Within optB88-vdW//r2SCAN+rVV10, the reaction O-H* + Hf(MeCp)2Me(OMe) → O-Hf(MeCp)2(OMe)* + CH4 (Hf(MeCp)2Me(OMe) = methoxo(methyl)bis(methylcyclopentadienyl)hafnium) on TiN(111) capped by 1 ML O in the next-layer N positions, with one in three O bearing H (simulation cell cross-section 1.62 nm²) (remark: r2SCAN+rVV10 missed its lab check on barriers; a lower path may exist) is found to have an energy barrier with respect to the adsorbed state of 0.99 eV and a TS energy relative to separated reactants of -0.41 eV.